DFT results

Compound & System & Method & Remark & Highest stable charge [e] & Lowest stable charge [e] \\
\hline
hexagonal BN & Cu at the B position & DFT-HSE06 & this method missed its lab check & 1 & -2 \\